crystal & symmetry & functional & Wulff-shape surface energy Σγ_hkl A$_{hkl}$/ΣA_hkl [J/m²] & dominant facet family's share of the equilibrium crystal shape (ECS) area [%] & flatness of the crystal's equilibrium form & equilibrium crystal shape (ECS) elongation & sphericity of the Wulff shape & formation energy of a 5 nm nanoparticle [eV per atom] \\
\hline
Ca$_{3}$SnTe$_{4}$ & P4/mmm & GGA-PBEsol & 0.315 & 65 & 1.07 & 1 & 0.81 & -1.213 \\